- Cs2PdCl6 (Fm-3m): r2SCAN+rVV10 ρ_calc 3.75 g/cc, energy above the convex hull of competing phases -77 meV/atom, E_coh 3.07 eV/atom
- VO(PO4) (P4/n): r2SCAN+rVV10 ρ_calc 3.41 g/cc, E_coh 5.70 eV/atom
- NaBO2 (R-3c): r2SCAN meta-GGA ρ_calc 2.54 g/cc, energy above the convex hull of competing phases -27 meV/atom, E_coh 5.67 eV/atom; vs measured: density = 2464 kg/m³ (298 K)
- SrPb3Se4 (Pm-3m): r2SCAN+rVV10 ρ_calc 7.26 g/cc, energy above the convex hull of competing phases -2 meV/atom, E_coh 3.86 eV/atom
- Sc2BeB2C (Pmm2): r2SCAN+rVV10 ρ_calc 3.61 g/cc, E_coh 6.14 eV/atom, DOS at EF 0.328 per eV per atom
- TiSiO4 (titanium orthosilicate) (P6422): DFT (PBE) ρ_calc 2.27 g/cc, energy above the convex hull of competing phases 30 meV/atom, E_coh 6.61 eV/atom
- V2O3F2 (Cmmm): r2SCAN+rVV10 ρ_calc 3.75 g/cc, energy above the convex hull of competing phases 31 meV/atom, E_coh 5.74 eV/atom, DOS at EF 0.37 per eV per atom
- MnNbI6 (P312): r2SCAN+U+rVV10 ρ_calc 5.18 g/cc, energy above the convex hull of competing phases 28 meV/atom, DOS at EF 0.35 per eV per atom
- Li4Ba3Cu2S6 (I4/mmm): r2SCAN meta-GGA ρ_calc 4.22 g/cc, energy above the convex hull of competing phases 22 meV/atom, E_coh 4.13 eV/atom
- VOsSi (P63/mmc): DFT (PBE) ρ_calc 11.14 g/cc, E_coh 6.44 eV/atom, DOS at EF 0.77 per eV per atom
- Cu3Si (Fm-3m): r2SCAN meta-GGA ρ_calc 7.77 g/cc, E_coh 4.09 eV/atom, DOS at EF 0.214 per eV per atom
- CsCoMn2O6 (C2/m): r2SCAN+U ρ_calc 4.43 g/cc, energy above the convex hull of competing phases -81 meV/atom
- Ba3Ag2Zn2Sb4 (P-3m1): r2SCAN+rVV10 ρ_calc 6.21 g/cc, energy above the convex hull of competing phases 38 meV/atom, E_coh 3.28 eV/atom, DOS at EF 0.05 per eV per atom
- FeNiB (Fmmm): r2SCAN meta-GGA ρ_calc 7.83 g/cc, energy above the convex hull of competing phases 55 meV/atom, E_coh 5.38 eV/atom, DOS at EF 0.56 per eV per atom
- TbS2 (terbium disulfide) (P21/c): DFT (PBEsol) ρ_calc 6.34 g/cc, DOS at EF 0.01 per eV per atom
- Zr2V3Ir (P63/mmc): r2SCAN meta-GGA ρ_calc 8.85 g/cc, E_coh 5.87 eV/atom, DOS at EF 0.76 per eV per atom